Relaxed structures from a DFT study of the gas-phase insertion SiH2I2 + GeH2 → GeH2ISiH2I

They can include metastable forms and fragments. Learned potentials proposed many of the starting structures.

A free molecule (1 Ge, 4 H, 2 I and 1 Si atoms, singlet), relaxed in ωB97X-D3(BJ):
8
pbc="F F F"
I 0.172 0.311 -2.991
Si -0.774 0.47 -0.764
H -1.006 1.896 -0.441
H -2.048 -0.283 -0.729
Ge 0.785 -0.472 0.723
H 1.018 -1.967 0.477
H 2.12 0.28 0.746
I -0.268 -0.234 2.979

The reactants' complex (1 Ge, 4 H, 2 I and 1 Si atoms, singlet), relaxed in ωB97X-D3(BJ):
8
pbc="F F F"
I -0.076 1.489 3.114
Si -0.251 0.249 1.048
H -1.633 -0.231 0.902
H 0.79 -0.788 1.015
I 0.186 1.799 -0.785
Ge 0.186 -0.506 -2.413
H -0.722 -1.103 -1.236
H 1.52 -0.909 -1.646
